DFT-PBE predicts that ordered Sc$_{0.5}$Al$_{0.5}$N in R$\bar{3}$m ((11$\bar{2}$0) in-plane biaxial strain of +2%, no out-of-plane cell relaxation) has a lowest zone-center optical phonon frequency (negative if imaginary) of 172.9 cm^-1.
DFT-PBE predicts that Si$_{3}$CGe$_{2}$ in Imm2 (+1% [010] uniaxial strain) has a mean density of states in a window of roughly ±0.2 eV centred on E$_{F}$ of 0.084 states/eV per atom, an energy difference ΔE with respect to the unstrained lattice of 0.979 meV per atom and a stress along the uniaxial loading direction (positive for tension) of 1.888 GPa.
rigid-ion Morse (force field) predicts that Ba2SnTiO6 in P4/mmm (+4.5% biaxial strain in the (001) plane) has an energy difference ΔE with respect to the unstrained lattice of 38.48 meV per atom and a ⟨σ$_{∥}$⟩ (tension positive) of 9.447 GPa.
DFT-PBE predicts that cubic perovskite caesium cadmium fluoride in Pm$\bar{3}$m has a CBM effective mass of 0.41 m₀.